{"compound": "adsorbed SiH₂CH₃ on iPr-dad-precovered (0.6 nm⁻²) Ni/Si-terminated NiSi(111)", "system": "1.54 nm² cell, iPr-dad: 1,4-diisopropyl-1,4-diazabutadiene", "method": "rev-vdW-DF2", "shortest bond from adsorbate Si to surface Si [Å]": 2.36, "C–H bond length in the adsorbate [Å]": 1.10, "C–Si bond length in the adsorbate [Å]": 1.89, "Si–H bond length in the adsorbate [Å]": 1.50}
{"compound": "adsorbed SiHCl₂ on the Si-terminated tetragonal-phase WSi₂(112) slab with a preadsorbed N(CH₃)₂ coverage of 4.0 nm⁻²", "system": "1.24 nm² cell", "method": "rev-vdW-DF2", "shortest bond from adsorbate Si to surface Si [Å]": 2.37, "longest Cl-Si bond length in the adsorbate [Å]": 2.10, "Si–H bond length in the adsorbate [Å]": 1.49}